Simulation summary

When HfO8SiZr2 [I-42m, tetragonal] (at 20 gigapascals) is calculated with OFR2, the volume is 10 Å³ per atom.
When Al2BrITe2 [Cm, monoclinic] is calculated with optPBE-vdW (remark: doubtful), the mean electron effective mass is 0.38 electron masses.
We ran mBEEF on ordered GaAs0.5Sb0.5 [Cm, monoclinic] (uniaxial [100] strain of -1.5%) and found that its computed smallest direct gap is 0.363 eV. As measured, unstrained GaAs0.5Sb0.5 (alloy, F-43m) has a band gap of 0.81 eV.
We ran HSE06+D3(BJ) on AsMg2PS6 [R3, rhombohedral] and found that its volume is 20 Å³ per atom.